[SCAN+rVV10] Mg4Pt2AgPd5 (C2/m) (remark: doubtful: it includes the strain energy of another functional's geometry): enthalpy of mixing ΔH_mix from the Cmmm end members Mg2PtPd3 and Mg2PtAg3 = -5.527 meV per atom
[HISS] Mg2PtAg2Pd (Pm) (remark: doubtful: it includes the strain energy of another functional's geometry): enthalpy of mixing ΔH_mix from the Cmmm end members Mg2PtPd3 and Mg2PtAg3 = -23.39 meV per atom